Computed values

DD-PBE0 on HSE06 geometries predicts that a complex of a Mg dopant on a Hf site and a Si dopant on a Hf site (MgHf–SiHf) in o-hafnium dioxide (Pca21) (charge -1, spin 1/2, about C1 symmetry, nucleus: Hf with 7 O at 2.09 to 2.22 Å, 3.58 Å from the atom with the most spin) (remark: this charge is never the stable one; the electron may be partly the host's own) has a net spin on the atom (in its Voronoi cell) of 0.000 electrons.